Simulation summary

r²SCAN gives Pd2 Rh1 Zn3 (P4/mmm) a NN Rh–Zn separation of 2.57 Å and a NN Pd–Zn separation of 2.61 Å.
r²SCAN gives C1 La2 Ni1 Zn1 (P4/mmm) an avg. Bader vol. (La) of 23.6 Å³, an avg. Bader vol. (Ni) of 17.8 Å³, an avg. Bader vol. (Zn) of 27.2 Å³ and an avg. Bader vol. (C) of 13.6 Å³.